the gas-phase reaction Al(iPr-amd)I2 → Al(CH3CH(CH3)NC(CH3)NCHCH3)I2 + CH3, iPr-amd: N,N'-diisopropylacetamidinate by PBE0-D3(BJ) (remark: not checked against measurements) => enthalpy change for the reaction at 298 K 313.3 kJ/mol, ΔS_reaction (T = 298 K, P = 1 bar) 191 J/(mol K)
gas-phase reaction NbCl5 → NbCl4 + Cl by rev-vdW-DF2//PBE0-D3(BJ) (remark: not checked against measurements) => enthalpy change for the reaction at 298 K 320.8 kJ/mol